At the HSE06 level, rhombohedral BaCoAs₂O₈ in R-3 shows a calculated energy gap of 2.77 eV.
According to HSE06, orthorhombic Pt₃Fr₂Te₄ in Fmmm has a calculated energy gap of 1.68 eV.
According to HSE06, Y2CrTiO6 in P21/c has a calculated energy gap of 2.15 eV.
At the HSE06 level, trigonal Mn₂TlCs₃Br₉ in P-3m1 shows a calculated energy gap of 0.00 eV.
At the HSE06 level, orthorhombic MnCu₃O₆ in Cmmm shows a calculated energy gap of 0.73 eV.
According to r²SCAN, rhombohedral Mg₂B in R3m has a calculated energy gap of 0.00 eV.
At the HSE06 level, orthorhombic Sn₃In₂Mg₃ in Immm shows a calculated energy gap of 0.00 eV.
According to HSE06, alpha-magnesium bismuthide has a calculated energy gap of 0.24 eV. Experimentally, Mg3Bi2 (amorphous) has an optical gap of 0.15 eV (film, possibly lowered by composition fluctuations, optical measurements).
At the HSE06 level, tetragonal BaNa₂GeTe₄ in I-42m shows a calculated energy gap of 0.72 eV.
At the HSE06 level, monoclinic MoKCl₅ in C2/c shows a calculated energy gap of 1.72 eV.
According to r²SCAN, tetragonal BiGaIn₁₄ in P4/mmm has a calculated energy gap of 0.00 eV.
At the HSE06 level, Ba4Cr2WMoO12 in R-3m shows a calculated energy gap of 0.82 eV.